Simulation summary

| Formula | Space group | System | Method | Remark | Result |
|---|---|---|---|---|---|
| cubic Si | Fd-3m | Zr_i at the Lomer dislocation, Burgers vector 1/2⟨110⟩, line along ⟨110⟩, glide plane (001), core structure: 5/7 ring, one defect per 15.4 Å of line | HSE06 on r²SCAN geometries | the same calculation in r2SCAN missed its lab check; may be much too strong, as the cell's other dislocations add to the shear; the crystal between the cell's cores is strongly sheared | binding energy to the dislocation (positive = attractive) for a mid-gap Fermi level, charge state 0 at the core and +1 in the bulk 1.74 eV; defect–dislocation binding energy for q = +1, positive for attraction 1.50 eV; defect–dislocation binding energy for q = 0, positive for attraction 2.12 eV |
| ZnS | F-43m | interstitial Ag at the Zn core of the 30° Shockley partial, Burgers vector 1/6⟨112⟩, line along ⟨110⟩, glide plane (111), core structure: glide set, unreconstructed, one defect per 15.2 Å of line | HSE06 on r²SCAN geometries | the same calculation in r2SCAN missed its lab check in Si; includes the potential of a charged line, which depends on the cell | defect–dislocation binding energy for q = +1, positive for attraction 0.18 eV; defect–dislocation binding energy for q = -1, positive for attraction 3.00 eV |
| hexagonal AlN | P63mc | V_N at the perfect basal screw dislocation, Burgers vector 1/3⟨11-20⟩, line along ⟨11-20⟩, core structure: shuffle set, in the middle of a six-membered ring, one defect per 12.4 Å of line | HSE06 on r²SCAN geometries | the same calculation in r2SCAN missed its lab check in Si | defect–dislocation binding energy for q = +1, positive for attraction 1.24 eV; defect–dislocation binding energy for q = +3, positive for attraction 2.77 eV; defect–dislocation binding energy for q = 0, positive for attraction 2.03 eV; defect–dislocation binding energy for q = -1, positive for attraction 3.03 eV; defect–dislocation binding energy for q = -2, positive for attraction 3.35 eV |
| GaSb | F-43m | O on Sb's site at the Sb core of the 30° Shockley partial, Burgers vector 1/6⟨112⟩, line along ⟨110⟩, glide plane (111), core structure: glide set, with its core atoms paired along the line, one defect per 17.3 Å of line | HSE06 on r²SCAN geometries | the same calculation in r2SCAN missed its lab check in Si; includes the potential of a charged line, which depends on the cell; an electronic state is unsure | segregation energy to the dislocation with EF at VBM + 0.1 eV, sign chosen so that positive means attraction 0.92 eV; segregation energy to the dislocation with EF at VBM + 0.65 eV, sign chosen so that positive means attraction 1.49 eV |
| ZnSe | F-43m | Se vacancy at the Se core of the 30° Shockley partial, Burgers vector 1/6⟨112⟩, line along ⟨110⟩, glide plane (111), lowest core structure found, one defect per 16.0 Å of line | dielectric-dependent r²SCAN hybrid on r²SCAN geometries | the same calculation in r2SCAN missed its lab check in Si; includes the potential of a charged line, which depends on the cell | defect–dislocation binding energy for q = +2, positive for attraction 2.30 eV |
| cubic Ta | Im-3m | 1/2⟨111⟩ screw dislocation with an Cl interstitial, dislocation with b = 1/2⟨111⟩ lying along ⟨111⟩, defect–image distance 8.5 Å along the line | r²SCAN on PBEsol geometries | this method missed its lab check | defect–dislocation interaction energy, with attraction counted as positive 0.58 eV |
| Mo | Im-3m | Re on Mo's site at the 1/2⟨111⟩ 71° mixed dislocation, Burgers vector 1/2⟨111⟩, line along ⟨111⟩, glide plane (110), one defect per 8.1 Å of line | RPBE on PBEsol geometries | the same calculation in r2SCAN missed its lab check in other metals | defect–dislocation interaction energy, with attraction counted as positive 0.23 eV |
| cubic C | Fd-3m | He_i at the Lomer dislocation, Burgers vector 1/2⟨110⟩, line along ⟨110⟩, glide plane (001), core structure: 5/7 ring, one defect per 10.1 Å of line | HSE06 on r²SCAN geometries | the same calculation in r2SCAN missed its lab check in Si; the crystal between the cell's cores is strongly sheared | segregation energy to the dislocation with EF at VBM + 0.03 eV, sign chosen so that positive means attraction 3.42 eV; segregation energy to the dislocation with EF at VBM + 4.49 eV, sign chosen so that positive means attraction 3.90 eV |
| cubic InP | F-43m | Ga_In at the P core of the 30° Shockley partial dislocation, Burgers vector 1/6⟨112⟩, line along ⟨110⟩, glide plane (111), core structure: glide set, with its core atoms paired along the line, one defect per 16.7 Å of line | HSE06 on r²SCAN geometries | the same calculation in r2SCAN missed its lab check in Si | segregation energy to the dislocation with EF at VBM + 0.55 eV, sign chosen so that positive means attraction 0.14 eV; segregation energy to the dislocation with EF at VBM + 1.29 eV, sign chosen so that positive means attraction 0.14 eV |
| cubic Ge | Fd-3m | N_i at the Lomer dislocation, Burgers vector 1/2⟨110⟩, line along ⟨110⟩, glide plane (001), core structure: 5/7 ring, one defect per 16.1 Å of line | dielectric-dependent r²SCAN hybrid on r²SCAN geometries | the same calculation in r2SCAN missed its lab check in Si; may be much too strong, as the cell's other dislocations add to the shear; an electronic state is unsure; the crystal between the cell's cores is strongly sheared | defect–dislocation binding energy for q = +1, positive for attraction 1.42 eV |
| SiC | F-43m | S on C's site at the C core of the 30° Shockley partial, Burgers vector 1/6⟨112⟩, line along ⟨110⟩, glide plane (111), core structure: glide set, with its core atoms paired along the line, one defect per 12.3 Å of line | r²SCAN | this method missed its lab check in Si | binding energy to the dislocation (positive = attractive) for a mid-gap Fermi level, charge state +1 at the core and +2 in the bulk 1.37 eV; defect–dislocation binding energy for q = +2, positive for attraction 0.79 eV |
| GaP | F-43m | interstitial Cu at the Ga core of the 30° Shockley partial, Burgers vector 1/6⟨112⟩, line along ⟨110⟩, glide plane (111), core structure: glide set, with its core atoms paired along the line, one defect per 15.4 Å of line | r²SCAN | this method missed its lab check in Si; includes the potential of a charged line, which depends on the cell | segregation energy to the dislocation with EF at VBM + 0.42 eV, sign chosen so that positive means attraction 0.70 eV; segregation energy to the dislocation with EF at VBM + 1.47 eV, sign chosen so that positive means attraction 0.88 eV |
| cubic GaAs | F-43m | substitutional Ti on the Ga site at the Ga-core 30° Shockley partial, Burgers vector 1/6⟨112⟩, line along ⟨110⟩, glide plane (111), core structure: glide set, with its core atoms paired along the line, one defect per 16.0 Å of line | dielectric-dependent r²SCAN hybrid on r²SCAN geometries | the same calculation in r2SCAN missed its lab check in Si | defect–dislocation binding energy for q = 0, positive for attraction 0.42 eV |
| hexagonal GaN | P63mc | Ga-site Ca at an a-type TED, Burgers vector 1/3⟨11-20⟩, line along [0001], glide plane (1-100), core structure: 8 ring, one defect per 10.4 Å of line | HSE06 on r²SCAN geometries | the same calculation in r2SCAN missed its lab check in Si; the clean core has a lower form, which was corrected for; the core shifts or is rebuilt, so it depends on the defects' spacing | segregation energy to the dislocation with EF at VBM + 0.65 eV, sign chosen so that positive means attraction 3.56 eV; segregation energy to the dislocation with EF at VBM + 2.84 eV, sign chosen so that positive means attraction 3.07 eV |
| Ti | P63/mmc | interstitial N at the prismatic ⟨a⟩ edge dislocation, Burgers vector 1/3⟨11-20⟩, line along [0001], glide plane (1-100), one defect per 9.2 Å of line | GGA-PBEsol | the same calculation in r2SCAN missed its lab check in other metals | defect–dislocation interaction energy, with attraction counted as positive 0.11 eV |
| BP | F-43m | Ge on P's site at the P core of the 30° Shockley partial, Burgers vector 1/6⟨112⟩, line along ⟨110⟩, glide plane (111), core structure: glide set, with its core atoms paired along the line, one defect per 12.8 Å of line | HSE06 on r²SCAN geometries | the same calculation in r2SCAN missed its lab check in Si; includes the potential of a charged line, which depends on the cell | defect–dislocation binding energy for q = -1, positive for attraction 0.96 eV |